BaH2TeO2F4 (Pmn21) | r²SCAN (remark: doubtful) | hole mass (harmonic mean over directions): 6.988 m_e
MoTi$_7$CN$_3$ (#8), neutral titanium vacancy defect (site 6 of 7), 36-atom cell, from the pure elements | r2SCAN+SOC (remark: doubtful: it includes the strain energy of another functional's geometry) | defect formation energy: 4.21 eV
PtY$_2$Si$_3$ (#191), substitutional germanium impurity at the silicon site, 1 in 12 | HSE (remark: doubtful: it includes the strain energy of another functional's geometry) | substitution energy: 0.27 eV
HfIn$_2$SiO$_7$ (#8) | r²SCAN | volume: 13.5 Å³ per atom
ordered Ba$_{0.5}$Ca$_{0.5}$ (#166), substitutional strontium impurity at the calcium site, 1 in 16 | vdW-DF2 (remark: doubtful: it includes the strain energy of another functional's geometry) | substitution energy: -0.09 eV
Pt7PdGe2Si6 (Pm), neutral Pt vacancy (site 2 of 7), 32-atom cell, from the pure elements | SevenNet-l3i5 (machine-learned potential) | defect formation energy: 1.85 eV
TaScO$_4$ (#88) | GGA-PBEsol | volume: 10.7 Å³ per atom
Cu$_2$Pd$_5$Ti (#139) | EAM (force field) | lowest optical phonon at the zone centre (negative if imaginary): 95.97 cm⁻¹
CuPd$_6$Ba$_2$P (#166), substitutional zinc impurity at the copper site, 1 in 4 | r²SCAN | substitution energy: -0.69 eV
In2PAs (Cm), Fe substituting for In (site 1 of 8), 1 in 16 | r2SCAN+rVV10 | theoretical widest gap near the Fermi level: 0.321 eV | theoretical gap between filled and empty levels: 0.321 eV
InPt$_4$, (100) surface slab, about 9 Å thick ({310} on the underlying cubic axes), with Ni for the outermost Pt | TM | net moment: 0.18 μB per atom
Ga$_4$Ca (1 0 0) (#139), 13.0 Å film | BEEF-vdW | work function: 4.01 eV
ordered NbGa$_{1.5}$Al$_{1.5}$ (#115), substitutional tungsten impurity at the niobium site, 1 in 8 | r²SCAN | lattice constant a: 3.796 Å | lattice constant c: 8.556 Å | mean distance from the doped site to its 12 nearest neighbours: 2.795 Å | change in volume per atom: -0.745 %
Zn$_2$CuPd (#123), substitutional silver impurity at the palladium site, 1 in 8 | r²SCAN | lattice constant a: 3.863 Å | lattice constant c: 3.588 Å | mean distance from the doped site to its 12 nearest neighbours: 2.694 Å | change in volume per atom: 0.771 %
Zn$_8$Co$_4$Hf (#12) | HSE03 | density of states within about 0.4 eV of the Fermi level: 0.314 states/eV per atom | spin polarisation near the Fermi level: 10.44 % | largest spin moment on one atom: 1.808 μB
MgCa$_2$PAs (#36) | r²SCAN | elastic Debye temperature: 391.4 K
cubic BP, substitutional bismuth impurity at the phosphorus site, 1 in 27 | HSE | theoretical widest gap near the Fermi level: 1.789 eV | theoretical gap between filled and empty levels: 1.789 eV [observed: undoped BP (zinc blende, F-43m): band gap = 2.0 eV]
Sn$_3$Ba$_2$O$_8$ (#12) | GGA-PBEsol | volume: 16.1 Å³ per atom
Sr$_2$As (1 0 0) (#139), 9.5 Å film | BEEF-vdW (remark: doubtful: it includes the strain energy of another functional's geometry) | surface energy: 0.39 J/m²
Cu$_2$GeSTeSe (#1) | HSE | theoretical band gap: 0.00 eV
CoSc$_2$SiGe (#12) | PET-OMat-S (machine-learned potential) (remark: without LO-TO splitting) | top optical phonon: 401 cm⁻¹
Ga$_2$InP$_3$ (#146), neutral indium antisite on the gallium site (site 1 of 2), 24-atom cell, from the pure elements | PET-MAD-S 1.6 (machine-learned potential) | defect formation energy: 0.51 eV
ScLa$_3$Sr$_3$Se$_8$ (#166), neutral strontium vacancy defect, 30-atom cell, from the pure elements | r²SCAN | defect formation energy: 2.32 eV
PtNi3 (R-3m), (10-10) surface, 6.0 Å film | r2SCAN+rVV10 | net moment: 0.74 μB per atom
SnAg$_4$Ba$_2$Ge$_3$ (#115), neutral germanium vacancy defect (5-fold site), 30-atom cell | HSE | density of states within about 0.4 eV of the Fermi level: 0.382 states/eV per atom
Ga$_8$PAs$_5$Sb$_2$ (#25), substitutional bismuth impurity at the arsenic site (site 2 of 3), 1 in 10 | PET-OMAD-S (machine-learned potential) | substitution energy: 1.04 eV
Ba$_4$SbTe$_2$Br (#139), neutral antimony vacancy defect, 40-atom cell, from the pure elements | r²SCAN (remark: doubtful) | defect formation energy: 3.64 eV
AgK$_2$Fr$_3$P$_2$ (#166) | CAM-B3LYP | theoretical band gap: 3.77 eV
Pt$_2$Ti$_2$Mg (1 0 0) (#127), 11.3 Å film | HSE | work function: 4.09 eV
Sr5AgZn4 (P4/mmm) | HSE (remark: doubtful: it includes the strain energy of another functional's geometry) | energy of formation: -0.13 eV per atom
GaV$_2$C MAX phase (10$\bar{1}$0), 10.0 Å film | rev-vdW-DF2 | work function: 4.12 eV
Zn$_2$CuY$_3$ (1 1 0) (#123), 9.8 Å film | HSE12 | work function: 3.41 eV